r2SCAN ΔSCF on r2SCAN+rVV10 geometries run on bare (001) surface of monoclinic HfO₂, surface Hf atom (bonded to 4 O, and to Cl of the adsorbate; 0.5 Å below the adsorbate-free surface's top heavy atom) beside reacted MoO2Cl2 (split into ClMoO2 (on Hf and O) and Cl (on Hf)), θ = 0.95 nm⁻² (remark: its lab check passed, but had no case like this; the surface is metastable, as it has a lower form; its calibration, in a metal, may not carry over; other products may be lower; less sure for a transition metal in a compound) finished: hafnium 4f7/2 ionisation energy referred to the adsorbate-free surface's vacuum level after calibration against a single measured line = 22.28 eV